With PBEsol+D3(BJ), we obtain for a nanosheet of SrH2S2 (two monolayers in the same orientation, hydrogen above strontium) an E_vac − E_CBM of 1.42 eV.

With PBEsol+D3, we obtain for a nanosheet of Po2Bi2S (double layer, interlayer rotation 180°, Po–Po eclipsed across the interface) an E_vac − E_CBM of 4.39 eV.